DFT results

r²SCAN gives tetragonal TlAgTe2 in I-4m2, no. 119 a density of 7.15 g/cm³, an energy above competing phases of 58 meV/atom, a cohesive energy of 2.51 eV/atom and a states at Fermi level of 0.08 per eV per atom.

r²SCAN gives Mg11Cu8Sn5Sb6 in C2 a density of 5.51 g/cm³, an energy above competing phases of 65 meV/atom, a cohesive energy of 2.96 eV/atom and a states at Fermi level of 0.31 per eV per atom.

r²SCAN+rVV10 predicts that Nowotny–Juza LiCdAs has a density of 5.29 g/cm³, an energy above competing phases of -74 meV/atom and a cohesive energy of 2.58 eV/atom.

r²SCAN+rVV10 gives KNa3Cl4 in Pm-3m a density of 2.14 g/cm³, an energy above competing phases of 48 meV/atom and a cohesive energy of 3.33 eV/atom.

r²SCAN predicts that tetragonal Y2Cu2In in P4/mbm, no. 127 has a density of 6.61 g/cm³, an energy above competing phases of -26 meV/atom and a states at Fermi level of 0.77 per eV per atom.

r²SCAN+rVV10 predicts that tetragonal Ag2MgI4 in I-42m, no. 121 has a density of 4.88 g/cm³, an energy above competing phases of 40 meV/atom and a cohesive energy of 2.63 eV/atom.

r²SCAN gives orthorhombic Cs2LiNbO4 in Cmc2_1, no. 36 a density of 4.37 g/cm³, an energy above competing phases of -1 meV/atom and a cohesive energy of 5.05 eV/atom.

optB86b-vdW gives γ-GaSe in R3m a density of 4.96 g/cm³ and an energy above competing phases of -69 meV/atom. In the lab, GaSe (hexagonal, P63/mmc) shows a density of 5.03 g/cm³.

r²SCAN gives cubic ScPt in P2_13, no. 198 a density of 10.85 g/cm³, an energy above competing phases of 109 meV/atom, a cohesive energy of 6.06 eV/atom and a states at Fermi level of 0.33 per eV per atom.

r²SCAN+rVV10 predicts that monoclinic NaAsS2 in P2_1/c, no. 14 has a density of 2.96 g/cm³, an energy above competing phases of -43 meV/atom and a cohesive energy of 3.30 eV/atom. Experiment gives it a density of 2.86 g/cm³ (monoclinic, directly measured density).

GGA-PBE gives tetragonal NaTiSb in P4/nmm, no. 129 a density of 4.28 g/cm³, an energy above competing phases of 111 meV/atom, a cohesive energy of 3.38 eV/atom and a states at Fermi level of 1.10 per eV per atom.

r²SCAN gives SrRuZnH6 in R3m a density of 4.44 g/cm³, an energy above competing phases of 49 meV/atom and a cohesive energy of 2.95 eV/atom.

r²SCAN+rVV10 gives orthorhombic LaGaSb2 in C222_1, no. 20 a density of 6.81 g/cm³, an energy above competing phases of 35 meV/atom, a cohesive energy of 4.04 eV/atom and a states at Fermi level of 0.23 per eV per atom.

r²SCAN+rVV10 predicts that rhombohedral magnesium cyanamide in R-3m, no. 166 has a density of 2.48 g/cm³, an energy above competing phases of -324 meV/atom and a cohesive energy of 5.57 eV/atom.

r²SCAN gives orthorhombic WCoB in Pnma, no. 62 a density of 13.94 g/cm³, an energy above competing phases of -17 meV/atom, a cohesive energy of 6.65 eV/atom and a states at Fermi level of 0.20 per eV per atom. When it is measured, the density is 13.69 g/cm³.

r²SCAN gives rhombohedral Na4BeAs2 in R-3m, no. 166 a density of 2.38 g/cm³, an energy above competing phases of 15 meV/atom and a cohesive energy of 2.51 eV/atom.

r²SCAN gives orthorhombic CaY2Al2 in Cmmm, no. 65 a density of 3.24 g/cm³, an energy above competing phases of 71 meV/atom, a cohesive energy of 3.81 eV/atom and a states at Fermi level of 0.67 per eV per atom.

r²SCAN gives tetragonal sodium magnesium phosphate in I-4, no. 82 a density of 2.45 g/cm³, an energy above competing phases of 81 meV/atom and a cohesive energy of 5.13 eV/atom.

r²SCAN predicts that monoclinic RbSbP2Se6 in P2_1, no. 4 has a density of 4.11 g/cm³, an energy above competing phases of -27 meV/atom and a cohesive energy of 2.98 eV/atom.

GGA-PBE gives rhombohedral Li2YBiS4 in R-3m, no. 166 a density of 4.33 g/cm³, an energy above competing phases of 1 meV/atom and a cohesive energy of 4.09 eV/atom.

r²SCAN+rVV10 predicts that monoclinic BaSeS in Cc, no. 9 has a density of 4.41 g/cm³, an energy above competing phases of 33 meV/atom and a cohesive energy of 4.31 eV/atom.

r²SCAN predicts that TiNb4Te4 in I4/m has a density of 7.83 g/cm³, a cohesive energy of 4.86 eV/atom and a states at Fermi level of 0.603 per eV per atom.

r²SCAN+rVV10 predicts that vacancy-ordered double perovskite cesium hexachlorotitanate has a density of 3.34 g/cm³, an energy above competing phases of -75 meV/atom and a cohesive energy of 3.83 eV/atom. When it is measured, the density is 3.28 g/cm³ (298 K).

r²SCAN predicts that monoclinic NaSbP2S6 in P2_1, no. 4 has a density of 2.79 g/cm³, an energy above competing phases of 5 meV/atom and a cohesive energy of 3.33 eV/atom.